Simulation summary

[DFT-PBEsol] CoZnZr (10-10) (P-62m, No. 189), 5.9 Å thick film: near-Fermi-level density of states (DOS, window half-width ≈ 0.2 eV) = 0.886 states/eV per atom
[HSE12s] Cl6NbRb (11-20) (R-3m, No. 166), 19.2 Å thick film: IP = 8.45 eV
[DFT-r2SCAN] K3NaNb4O12 (Im-3m, No. 229) (remark: doubtful: the cell and its end members may not have kept one structure): KNbO3–NaNbO3 mixing energy (Pm-3m endmembers as reference) = 1.133 meV per atom
[DFT-PBEsol] La2NiCu3Si4 (P-4m2), Fe substituting for Cu (site 1 of 3), 1 in 9: unit cell dimension a = 4.097 Å, lattice constant c = 9.724 Å, mean dopant-site bond length (CN = 4) = 2.288 Å, volumetric strain based on volume per atom = -0.391 %